DFT results

crystal  space group  functional  result
TaNi2Te2  Pnma  r²SCAN+rVV10  theoretical E_g 0.00 eV
BaY2O2  I4/mmm  r²SCAN+rVV10  shear modulus of elasticity 19 GPa; Young's modulus 48 GPa
B2 CoAl  Pm-3m  r²SCAN+rVV10  magnetization M 0.00 μB/atom
MgHf3N4  No. 221  r2SCAN meta-GGA  magnetization M 0.00 μB/atom